Computed values

Compound & System & Method & Remark & Result \\
\hline
gaseous AsEt2 & name: diethylarsenic & G0W0@ωB97X-D3(BJ)//ωB97X-D3(BJ) & not checked against measurements & electron binding energy of occupied level 7, numbered downward from the highest with degenerate levels taken together 12.9 eV; electron binding energy of occupied level 8, numbered downward from the highest with degenerate levels taken together 13.5 eV; electron binding energy of occupied level 9, numbered downward from the highest with degenerate levels taken together 14.1 eV; electron binding energy of occupied level 10, numbered downward from the highest with degenerate levels taken together 14.9 eV; electron binding energy of occupied level 11, numbered downward from the highest with degenerate levels taken together 15.3 eV; electron binding energy of occupied level 12, numbered downward from the highest with degenerate levels taken together 15.6 eV \\
gaseous Cl2O & name: dichlorine monoxide & G0W0@ωB97X-D3(BJ)//ωB97X-D3(BJ) & - & electron binding energy of occupied level 7, numbered downward from the highest with degenerate levels taken together 17.8 eV \\
gaseous VS2 & name: vanadium disulfide & G0W0@ωB97X-D3(BJ)//ωB97X-D3(BJ) & not checked against measurements & electron binding energy of occupied level 7, numbered downward from the highest with degenerate levels taken together 10.2 eV; electron binding energy of occupied level 8, numbered downward from the highest with degenerate levels taken together 10.4 eV; electron binding energy of occupied level 9, numbered downward from the highest with degenerate levels taken together 10.6 eV; electron binding energy of occupied level 10, numbered downward from the highest with degenerate levels taken together 10.6 eV; electron binding energy of occupied level 11, numbered downward from the highest with degenerate levels taken together 10.9 eV; electron binding energy of occupied level 12, numbered downward from the highest with degenerate levels taken together 11.0 eV \\
gaseous PtO(OH)2 & name: dihydroxooxoplatinum & G0W0@ωB97X-D3(BJ)//ωB97X-D3(BJ) & not checked against measurements & electron binding energy of occupied level 7, numbered downward from the highest with degenerate levels taken together 15.0 eV; electron binding energy of occupied level 8, numbered downward from the highest with degenerate levels taken together 15.7 eV; electron binding energy of occupied level 9, numbered downward from the highest with degenerate levels taken together 18.2 eV; electron binding energy of occupied level 10, numbered downward from the highest with degenerate levels taken together 29.1 eV; electron binding energy of occupied level 11, numbered downward from the highest with degenerate levels taken together 31.7 eV \\
gaseous Ir(PF3)2 & name: bis(trifluorophosphine)iridium & G0W0@ωB97X-D3(BJ)//ωB97X-D3(BJ) & not checked against measurements & electron binding energy of occupied level 7, numbered downward from the highest with degenerate levels taken together 10.5 eV; electron binding energy of occupied level 8, numbered downward from the highest with degenerate levels taken together 10.8 eV; electron binding energy of occupied level 9, numbered downward from the highest with degenerate levels taken together 13.8 eV; electron binding energy of occupied level 10, numbered downward from the highest with degenerate levels taken together 14.2 eV; electron binding energy of occupied level 11, numbered downward from the highest with degenerate levels taken together 14.2 eV; electron binding energy of occupied level 12, numbered downward from the highest with degenerate levels taken together 14.6 eV \\
gaseous BCl(NEtMe) & name: chloro(ethylmethylamido)boron & G0W0@ωB97X-D3(BJ)//ωB97X-D3(BJ) & not checked against measurements & electron binding energy of occupied level 7, numbered downward from the highest with degenerate levels taken together 13.3 eV; electron binding energy of occupied level 8, numbered downward from the highest with degenerate levels taken together 13.7 eV; electron binding energy of occupied level 9, numbered downward from the highest with degenerate levels taken together 14.4 eV; electron binding energy of occupied level 10, numbered downward from the highest with degenerate levels taken together 14.7 eV; electron binding energy of occupied level 11, numbered downward from the highest with degenerate levels taken together 14.9 eV; electron binding energy of occupied level 12, numbered downward from the highest with degenerate levels taken together 15.4 eV \\
gaseous Ta(OMe)3 & name: trimethoxotantalum & G0W0@ωB97X-D3(BJ)//ωB97X-D3(BJ) & not checked against measurements & electron binding energy of occupied level 7, numbered downward from the highest with degenerate levels taken together 16.4 eV; electron binding energy of occupied level 8, numbered downward from the highest with degenerate levels taken together 22.2 eV; electron binding energy of occupied level 9, numbered downward from the highest with degenerate levels taken together 30.5 eV \\
gaseous GeOF & name: fluorooxogermanium & G0W0@ωB97X-D3(BJ)//ωB97X-D3(BJ) & not checked against measurements & electron binding energy of occupied level 7, numbered downward from the highest with degenerate levels taken together 15.5 eV; electron binding energy of occupied level 8, numbered downward from the highest with degenerate levels taken together 15.6 eV; electron binding energy of occupied level 9, numbered downward from the highest with degenerate levels taken together 18.0 eV; electron binding energy of occupied level 10, numbered downward from the highest with degenerate levels taken together 18.5 eV; electron binding energy of occupied level 11, numbered downward from the highest with degenerate levels taken together 28.4 eV; electron binding energy of occupied level 12, numbered downward from the highest with degenerate levels taken together 29.9 eV \\
gaseous Te(OH) & name: hydroxotellurium & G0W0@ωB97X-D3(BJ)//ωB97X-D3(BJ) & not checked against measurements & electron binding energy of occupied level 7, numbered downward from the highest with degenerate levels taken together 16.5 eV; electron binding energy of occupied level 8, numbered downward from the highest with degenerate levels taken together 19.5 eV; electron binding energy of occupied level 9, numbered downward from the highest with degenerate levels taken together 20.2 eV; electron binding energy of occupied level 10, numbered downward from the highest with degenerate levels taken together 31.2 eV \\
gaseous As(O)H2 & name: dihydridooxoarsenic & G0W0@ωB97X-D3(BJ)//ωB97X-D3(BJ) & not checked against measurements & electron binding energy of occupied level 7, numbered downward from the highest with degenerate levels taken together 14.3 eV; electron binding energy of occupied level 8, numbered downward from the highest with degenerate levels taken together 14.5 eV; electron binding energy of occupied level 9, numbered downward from the highest with degenerate levels taken together 14.8 eV; electron binding energy of occupied level 10, numbered downward from the highest with degenerate levels taken together 20.0 eV; electron binding energy of occupied level 11, numbered downward from the highest with degenerate levels taken together 20.5 eV; electron binding energy of occupied level 12, numbered downward from the highest with degenerate levels taken together 28.8 eV \\
gaseous RuCl2(OH) & name: dichloro(hydroxo)ruthenium & G0W0@ωB97X-D3(BJ)//ωB97X-D3(BJ) & not checked against measurements; a ground state's spin is unsure & electron binding energy of occupied level 7, numbered downward from the highest with degenerate levels taken together 12.4 eV; electron binding energy of occupied level 8, numbered downward from the highest with degenerate levels taken together 12.4 eV; electron binding energy of occupied level 9, numbered downward from the highest with degenerate levels taken together 12.8 eV; electron binding energy of occupied level 10, numbered downward from the highest with degenerate levels taken together 12.9 eV; electron binding energy of occupied level 11, numbered downward from the highest with degenerate levels taken together 13.2 eV; electron binding energy of occupied level 12, numbered downward from the highest with degenerate levels taken together 13.4 eV \\
gaseous Co(CO)(NO)(PMe3) & name: carbonyl(nitrosyl)(trimethylphosphine)cobalt & G0W0@ωB97X-D3(BJ)//ωB97X-D3(BJ) & not checked against measurements; spin-contaminated & electron binding energy of occupied level 7, numbered downward from the highest with degenerate levels taken together 8.3 eV; electron binding energy of occupied level 8, numbered downward from the highest with degenerate levels taken together 8.4 eV; electron binding energy of occupied level 9, numbered downward from the highest with degenerate levels taken together 8.7 eV; electron binding energy of occupied level 10, numbered downward from the highest with degenerate levels taken together 9.3 eV; electron binding energy of occupied level 11, numbered downward from the highest with degenerate levels taken together 10.4 eV; electron binding energy of occupied level 12, numbered downward from the highest with degenerate levels taken together 10.9 eV \\
gaseous SiF3Cl & name: chlorotrifluorosilane & G0W0@ωB97X-D3(BJ)//ωB97X-D3(BJ) & - & electron binding energy of occupied level 7, numbered downward from the highest with degenerate levels taken together 18.9 eV \\
gaseous AlMe(nPr) & name: methyl(propyl)aluminium & G0W0@ωB97X-D3(BJ)//ωB97X-D3(BJ) & not checked against measurements & electron binding energy of occupied level 7, numbered downward from the highest with degenerate levels taken together 13.0 eV; electron binding energy of occupied level 8, numbered downward from the highest with degenerate levels taken together 13.1 eV; electron binding energy of occupied level 9, numbered downward from the highest with degenerate levels taken together 13.8 eV; electron binding energy of occupied level 10, numbered downward from the highest with degenerate levels taken together 15.2 eV; electron binding energy of occupied level 11, numbered downward from the highest with degenerate levels taken together 15.7 eV; electron binding energy of occupied level 12, numbered downward from the highest with degenerate levels taken together 19.3 eV \\
gaseous ReO2Cl & name: chlorodioxorhenium & G0W0@ωB97X-D3(BJ)//ωB97X-D3(BJ) & not checked against measurements & electron binding energy of occupied level 7, numbered downward from the highest with degenerate levels taken together 15.3 eV; electron binding energy of occupied level 8, numbered downward from the highest with degenerate levels taken together 15.8 eV; electron binding energy of occupied level 9, numbered downward from the highest with degenerate levels taken together 16.1 eV; electron binding energy of occupied level 10, numbered downward from the highest with degenerate levels taken together 26.2 eV; electron binding energy of occupied level 11, numbered downward from the highest with degenerate levels taken together 29.4 eV; electron binding energy of occupied level 12, numbered downward from the highest with degenerate levels taken together 30.1 eV \\
gaseous TiEtCl3 & name: trichloro(ethyl)titanium & G0W0@ωB97X-D3(BJ)//ωB97X-D3(BJ) & not checked against measurements & electron binding energy of occupied level 7, numbered downward from the highest with degenerate levels taken together 13.2 eV; electron binding energy of occupied level 8, numbered downward from the highest with degenerate levels taken together 13.5 eV; electron binding energy of occupied level 9, numbered downward from the highest with degenerate levels taken together 13.9 eV; electron binding energy of occupied level 10, numbered downward from the highest with degenerate levels taken together 15.2 eV; electron binding energy of occupied level 11, numbered downward from the highest with degenerate levels taken together 16.0 eV; electron binding energy of occupied level 12, numbered downward from the highest with degenerate levels taken together 20.7 eV \\
gaseous SeMe & name: methylselenium & G0W0@ωB97X-D3(BJ)//ωB97X-D3(BJ) & not checked against measurements & electron binding energy of occupied level 7, numbered downward from the highest with degenerate levels taken together 15.3 eV; electron binding energy of occupied level 8, numbered downward from the highest with degenerate levels taken together 19.7 eV; electron binding energy of occupied level 9, numbered downward from the highest with degenerate levels taken together 20.6 eV; electron binding energy of occupied level 10, numbered downward from the highest with degenerate levels taken together 24.0 eV; electron binding energy of occupied level 11, numbered downward from the highest with degenerate levels taken together 24.3 eV \\
gaseous LaEt2(NH2) & name: amidodiethyllanthanum & G0W0@ωB97X-D3(BJ)//ωB97X-D3(BJ) & not checked against measurements & electron binding energy of occupied level 7, numbered downward from the highest with degenerate levels taken together 14.3 eV; electron binding energy of occupied level 8, numbered downward from the highest with degenerate levels taken together 14.8 eV; electron binding energy of occupied level 9, numbered downward from the highest with degenerate levels taken together 15.0 eV; electron binding energy of occupied level 10, numbered downward from the highest with degenerate levels taken together 19.3 eV; electron binding energy of occupied level 11, numbered downward from the highest with degenerate levels taken together 23.0 eV; electron binding energy of occupied level 12, numbered downward from the highest with degenerate levels taken together 23.1 eV \\